First-principles data

compound	space group	functional	mean Au-site bond distance (CN = 12) [angstrom]
Mo3Mn3IrAu	Pm	LDA	2.701